First-principles data

Calculations on Ti2NiPtAl10 in I4/mmm with r2SCAN yield an enthalpy of formation of -0.52 eV atom⁻¹.

With HSE06, we obtain for a (111) slab of La-Ni-Ga compound La2NiGa6 in No. 225 (5.1 Å film) a calculated electronic band gap of 0.00 eV.

Calculations on the (100) surface of InAlSe2 in P-1 (4.9 Å film) with HSE06 yield an IP of 5.47 eV.

With TM, we obtain for a Br-on-Te substitution (BrTe) in Hf3S3Se2Te in No. 156 (1 in 4) (remark: doubtful: it includes the strain energy of another functional's geometry) a substitutional energy of -0.86 eV.